Simulation summary

r²SCAN+rVV10 run on BuNH2 adsorbed on bare β-Mo2N(001), 0.69 intact molecules per nm² (remark: the surface is metastable, as it has a lower form) finished: Bader charge on the adsorbate (net, positive for electron loss) = 0.00 e, adsorbate-induced work-function shift, Δφ = -0.76 eV
r²SCAN+rVV10 run on HI on α-cristobalite SiO2(101) with 4.9 single silanols per nm², 0.61 intact molecules per nm² finished: Bader charge on the adsorbate (net, positive for electron loss) = 0.01 e, ΔE_vac on adsorption = 0.02 eV
rev-vdW-DF2 run on AlBrI3 adsorbed on the Al-terminated Al3Ti(110) surface finished: Bader charge on the adsorbate (net) = -0.75 e, change in work function due to adsorption of one adsorbate per 1.4 nm² = 0.63 eV, maximum harmonic vibrational wavenumber of the adsorbate = 421 1/cm
r²SCAN+rVV10 run on Ti(NMe2)4 adsorbed on bare Cu(111), 0.67 intact molecules per nm² finished: Bader charge on the adsorbate (net, positive for electron loss) = 0.08 e, adsorbate-induced work-function shift, Δφ = -1.48 eV
rev-vdW-DF2 run on Ir(211) surface with adsorbed Ir(acac)2, acac: acetylacetonate finished: Bader charge on the adsorbate (net) = -0.46 e, change in work function due to adsorption of one adsorbate per 1.82 nm² = -1.02 eV, maximum harmonic vibrational wavenumber of the adsorbate = 3058 1/cm
r²SCAN+rVV10 run on ZrCp(NMe2)3 adsorbed on Si(110), with one H on each top Si atom, coverage 0.80 per nm², intact finished: Bader charge on the adsorbate (net, positive for electron loss) = 0.00 e, ΔE_vac on adsorption = -0.15 eV
rev-vdW-DF2 run on H2* on N(CH3)2-precovered Mo(110), 2.7 N(CH3)2 nm⁻², surface cell area 1.12 nm² (remark: an adsorbed state may be short-lived) finished: Bader charge on the adsorbate (net) = -0.21 e, ΔWF on adsorption = -0.06 eV, maximum harmonic vibrational wavenumber of the adsorbate = 2267 1/cm
r²SCAN+rVV10 run on SiF2 on clean W(110), 0.88 intact molecules per nm² finished: Bader charge on the adsorbate (net, positive for electron loss) = -0.44 e, adsorbate-induced work-function shift, Δφ = 0.37 eV
r²SCAN+rVV10 run on EtNH2 adsorbed on TiN(111), with a full layer of NH in the places of the next N, 1.08 intact molecules per nm² (remark: an idealized termination) finished: Bader charge on the adsorbate (net, positive for electron loss) = -0.01 e, adsorbate-induced work-function shift, Δφ = 0.05 eV
r²SCAN+rVV10 run on H2O adsorbed on bare tetragonal SrTiO3(001), TiO2-ended, coverage 0.83 per nm², intact (remark: the real surface's reconstruction is left out) finished: Bader charge on the adsorbate (net, positive for electron loss) = 0.04 e, ΔE_vac on adsorption = -0.12 eV
r²SCAN+rVV10 run on SiH3(NiPr2) adsorbed on OH-terminated amorphous Al2O3 (7.2 OH nm⁻²), 0.90 intact molecules per nm² (remark: one small patch, and a learned potential made the glass; the surface is metastable, as it has a lower form) finished: Bader charge on the adsorbate (net, positive for electron loss) = 0.07 e, ΔE_vac on adsorption = -0.43 eV
rev-vdW-DF2 run on Al(CH2CHCH2)I adsorbed on Al/Ni-terminated NiAl(110) finished: Bader charge on the adsorbate (net) = 0.29 e, change in work function due to adsorption of one adsorbate per 0.94 nm² = -0.38 eV, maximum harmonic vibrational wavenumber of the adsorbate = 3107 1/cm